First-principles data

monoclinic Al4Gd2O15Sr6 in C2 by r²SCAN → NN Al–O separation 1.73 Å, NN Gd–O separation 2.24 Å, NN Sr–O separation 2.36 Å
rhombohedral C2LiLuO6 in R-3 by r²SCAN → NN C–O separation 1.29 Å, NN Li–O separation 2.17 Å, NN Lu–O separation 2.23 Å
monoclinic bismuth iron molybdate by r2SCAN+U → B/G 2.14, longitudinal sound velocity 4.31 km s⁻¹, transverse sound velocity 2.32 km s⁻¹, Debye-averaged speed of sound 2.59 km s⁻¹, ΘD 321 K, minimum lattice thermal conductivity 0.86 W/m·K
orthorhombic CrFe2Mn in Immm by r²SCAN → atomic volume 12.4 Å^3/atom